Computed values

the reaction CH3NH2* → CH3* + NH2* on Ru(10-15)
functional: harmonic transition-state theory on r2SCAN+rVV10//rev-vdW-DF2
remark: the same calculation in rev-vdW-DF2 missed its lab check on barriers
decadic logarithm of the forward rate coefficient in s⁻¹ at 200 °C: -4.8
decadic logarithm of the forward rate coefficient in s⁻¹ at 300 °C: -1.6
decadic logarithm of the forward rate coefficient in s⁻¹ at 400 °C: 0.6
log10 of the backward rate constant in site⁻¹ s⁻¹ at 300 °C and unit coverages: -11.9
log10 of the probability of reaction per surface impingement from the gas at 300 °C: -3.4

Mo(CH3)Cl2(a) → Mo(CH3)Cl(a) + Cl(a) on the Mo(110) facet
functional: harmonic transition-state theory on r2SCAN+rVV10//rev-vdW-DF2
remark: the same calculation in rev-vdW-DF2 missed its lab check on barriers
decadic logarithm of the forward rate coefficient in s⁻¹ at 200 °C: 11.5
decadic logarithm of the forward rate coefficient in s⁻¹ at 300 °C: 11.7
decadic logarithm of the forward rate coefficient in s⁻¹ at 400 °C: 11.9
log10 of the backward rate constant in site⁻¹ s⁻¹ at 300 °C and unit coverages: 4.9